DFT results

ordered Cd0.6Hg0.4S0.2Se0.8 (R3m) by DFT (PBEsol) (remark: without LO-TO splitting) -> top optical phonon 269 cm⁻¹
ordered Ga0.625Al0.375P0.625As0.375 (P3m1) by DFT-LDA -> volume 20.7 Å³ per atom